Calculated properties

At the HSE12s level, Fe2Ni5 in C2/c, #15 shows a calculated band gap of 0.00 eV.

According to DFT-LDA, MgCd2ZnS3Te in Pm, #6 has a calculated band gap of 1.29 eV.

According to HSE, a (0001) surface slab of CaAu3Zn3 (about 10 Å thick (on the ordered crystal's own axes), with La for the outermost Ca) has a calculated band gap of 0.00 eV.

At the GGA-PBEsol level, the (010) surface of Fe4ZnGa in C2/m (6.0 Å film) shows a calculated band gap of 0.00 eV.

At the r²SCAN level, Ti3Mo2Rh in P4/mmm shows a calculated band gap of 0.00 eV.

According to HISS, the (010) facet of K2CuNbSe4 in Fddd, #70 (13.4 Å film) has a calculated band gap of 2.44 eV.

According to HSE, the (110) facet of L21 HfNi2Ga (8.5 Å film) has a calculated band gap of 0.00 eV.

According to rev-vdW-DF2, a sheet of Hf4S4TeSe3 has a calculated band gap of 0.58 eV.